DFT results

With PBEsol, we obtain for the (010) surface of Ni2Si in Pnma (7.4 Å film) a mean distance to the nearest neighbour of 2.283 Å, a distance between the film's outermost nuclei of 5.678 Å and a shortest distance between two atoms of 2.251 Å.

Calculations on the (110) surface of TaMo in Pm-3m (18.1 Å film) with PBEsol yield a mean distance to the nearest neighbour of 2.738 Å, a distance between the film's outermost nuclei of 15.76 Å and a shortest distance between two atoms of 2.692 Å.

Calculations on hexagonal tantalum disilicide(0001) (8.8 Å thick film) with PBE yield a mean distance to the nearest neighbour of 2.598 Å, a distance between the film's outermost nuclei of 6.775 Å and a shortest distance between two atoms of 2.546 Å.

Calculations on the (110) surface of IrCoCdSi in P4mm (8.0 Å film) with PBEsol yield a mean distance to the nearest neighbour of 2.443 Å, a distance between the film's outermost nuclei of 6.400 Å and a shortest distance between two atoms of 2.252 Å.

With PBE+D3(BJ), we obtain for a sheet of tetragonal tin monoxide (2-layer stack) a mean distance to the nearest neighbour of 2.244 Å, a height between the outermost atoms of 7.163 Å and a mean spacing of the layers of 4.813 Å.

With PBE, we obtain for a (001) film of Fe2Co (~12 Å thick ({110} of the parent cubic lattice), outermost Fe replaced by Ru) a mean distance to the nearest neighbour of 2.451 Å, a height between the outermost atoms of 10.31 Å and a distance from a replaced site to the nearest atom of the rest of the film of 2.577 Å.

Calculations on trigonal Ga2AlAs3(11-20) in P3m1, #156 (4.1 Å thick film) with PBE yield a mean distance to the nearest neighbour of 2.431 Å, a distance between the film's outermost nuclei of 2.556 Å and a shortest distance between two atoms of 2.419 Å.

With PBE+D3(BJ), we obtain for a sheet of monoclinic ordered Hf0.5Zr0.5Se2 in P21/m, #11 (layer number N = 1) a mean distance to the nearest neighbour of 2.678 Å, a height between the outermost atoms of 3.190 Å, a lattice constant a of 3.750 Å and a lattice constant b of 12.95 Å.

With r2SCAN, we obtain for the (11-20) surface of Al2NP in P3m1 (8.6 Å film) a mean distance to the nearest neighbour of 1.972 Å, a distance between the film's outermost nuclei of 7.987 Å and a shortest distance between two atoms of 1.797 Å.

Calculations on orthorhombic TiVW2N2(100) in Imm2, #44 (8.4 Å thick film) with PBE yield a mean distance to the nearest neighbour of 2.058 Å, a distance between the film's outermost nuclei of 6.838 Å and a shortest distance between two atoms of 1.979 Å.

Calculations on hexagonal manganese bismuth(10-10) in P63/mmc, #194 (7.5 Å thick film) with PBE yield a mean distance to the nearest neighbour of 2.784 Å, a distance between the film's outermost nuclei of 6.242 Å and a shortest distance between two atoms of 2.724 Å.

With PBEsol, we obtain for a (100) film of Pd2Ni3 (~7 Å thick ({211} of the parent cubic lattice), outermost Pd replaced by Pt) a mean distance to the nearest neighbour of 2.487 Å, a height between the outermost atoms of 6.331 Å and a distance from a replaced site to the nearest atom of the rest of the film of 2.501 Å.

Calculations on a (110) film of aluminum phosphide (about 10 Å thick, with arsenic in place of the outermost phosphorus) with PBEsol yield a mean distance to the nearest neighbour of 2.362 Å, a height between the outermost atoms of 8.410 Å and a distance from a replaced site to the nearest atom of the rest of the film of 2.397 Å.

With PBE, we obtain for niobium(110) (18.7 Å thick film) a mean distance to the nearest neighbour of 2.824 Å, a distance between the film's outermost nuclei of 16.18 Å and a shortest distance between two atoms of 2.788 Å.

Calculations on monoclinic ordered Zr0.25Ti0.75N(010) in C2/m, #12 (7.6 Å thick film) with PBEsol yield a mean distance to the nearest neighbour of 2.022 Å, a distance between the film's outermost nuclei of 6.071 Å and a shortest distance between two atoms of 1.933 Å.

With PBEsol, we obtain for tetragonal HfZrNbN3(110) in I4mm, #107 (6.7 Å thick film) a mean distance to the nearest neighbour of 2.159 Å, a distance between the film's outermost nuclei of 4.695 Å and a shortest distance between two atoms of 2.017 Å.

Calculations on a sheet of Zr2Sn2SeS7 with PBEsol yield a mean distance to the nearest neighbour of 2.549 Å, a height between the outermost atoms of 3.091 Å, a lattice constant a of 7.287 Å, a lattice constant b of 12.85 Å, a mean distance from S to its 3 nearest neighbours of 2.571 Å and a mean distance from Se to its 3 nearest neighbours of 2.699 Å.

With PBE, we obtain for hexagonal MgFeB4(11-20) in P6/mmm, #191 (9.0 Å thick film) a mean distance to the nearest neighbour of 1.914 Å, a distance between the film's outermost nuclei of 7.589 Å and a shortest distance between two atoms of 1.659 Å.

With PBE, we obtain for a (10-11) film of LiNbO3 (about 9 Å thick, with Se for the outermost O) a mean distance to the nearest neighbour of 1.966 Å, a height between the outermost atoms of 9.578 Å and a distance from a replaced site to the nearest atom of the rest of the film of 2.362 Å.

With r2SCAN, we obtain for rhombohedral ScInO3(11-20) in R3c, #161 (5.4 Å thick film) a mean distance to the nearest neighbour of 2.038 Å, a distance between the film's outermost nuclei of 4.571 Å and a shortest distance between two atoms of 1.915 Å.

With PBE, we obtain for monoclinic Co2GaAs(001) in P21, #4 (9.4 Å thick film) a mean distance to the nearest neighbour of 2.348 Å, a distance between the film's outermost nuclei of 7.969 Å and a shortest distance between two atoms of 2.306 Å.

With PBE, we obtain for alpha′-Ag3In(111) in Pm-3m, #221 (9.8 Å thick film) a mean distance to the nearest neighbour of 2.968 Å, a distance between the film's outermost nuclei of 7.891 Å and a shortest distance between two atoms of 2.959 Å.

With PBE+D3(BJ), we obtain for a sheet of monoclinic Hf3SSe2Te3 in Cm, #8 (2-layer stack) a mean distance to the nearest neighbour of 2.692 Å, a height between the outermost atoms of 9.803 Å and a mean spacing of the layers of 6.371 Å.

Calculations on the (100) surface of TaNbN2 in Imm2 (4.3 Å film) with PBEsol yield a mean distance to the nearest neighbour of 2.071 Å, a distance between the film's outermost nuclei of 2.870 Å and a shortest distance between two atoms of 2.044 Å.

Calculations on ilmenite sodium antimonate(11-20) in R-3, #148 (10.7 Å thick film) with r2SCAN yield a mean distance to the nearest neighbour of 2.028 Å, a distance between the film's outermost nuclei of 10.31 Å and a shortest distance between two atoms of 1.853 Å.

With LDA, we obtain for the (010) surface of TaV2W3 in Cmmm (6.7 Å film) a mean distance to the nearest neighbour of 2.622 Å, a distance between the film's outermost nuclei of 4.617 Å and a shortest distance between two atoms of 2.588 Å.

With PBEsol, we obtain for a sheet of In5GaTe5Se a mean distance to the nearest neighbour of 2.721 Å, a height between the outermost atoms of 5.675 Å, a lattice constant a of 4.197 Å, a lattice constant b of 21.78 Å, a mean distance from Se to its 3 nearest neighbours of 2.599 Å and a mean distance from Te to its 3 nearest neighbours of 2.816 Å.

With PBE, we obtain for cubic zirconium(001) in Fm-3m, #225 (9.1 Å thick film) a mean distance to the nearest neighbour of 3.090 Å, a distance between the film's outermost nuclei of 6.568 Å and a shortest distance between two atoms of 3.090 Å.

With PBE, we obtain for rhombohedral InGaSbAs(11-20) in R3m, #160 (6.6 Å thick film) a mean distance to the nearest neighbour of 2.609 Å, a distance between the film's outermost nuclei of 5.241 Å and a shortest distance between two atoms of 2.507 Å.

Calculations on the (11-20) surface of HfWN2 in P-6m2 (7.4 Å film) with PBE yield a mean distance to the nearest neighbour of 2.125 Å, a distance between the film's outermost nuclei of 6.049 Å and a shortest distance between two atoms of 2.014 Å.

Calculations on rhombohedral ordered In0.2Ga0.8Sb(11-20) in R3m, #160 (4.5 Å thick film) with PBE yield a mean distance to the nearest neighbour of 2.668 Å, a distance between the film's outermost nuclei of 3.166 Å and a shortest distance between two atoms of 2.645 Å.

With PBEsol, we obtain for monoclinic yttrium niobate(001) in P2/c, #13 (10.5 Å thick film) a mean distance to the nearest neighbour of 1.941 Å, a distance between the film's outermost nuclei of 9.874 Å and a shortest distance between two atoms of 1.830 Å.